Crystal, System, Method, Remark, "Segregation energy from layer 9 to layer 3 (beneath a dimer row), negative if favorable [eV]"
Br-covered Si(001)-2×1, "neutral Te atom on Si's site, 2.36 nm² cell", rev-vdW-DF2//r2SCAN+rVV10, r2SCAN+rVV10 missed its lab check; includes a rearrangement of the surface, -0.22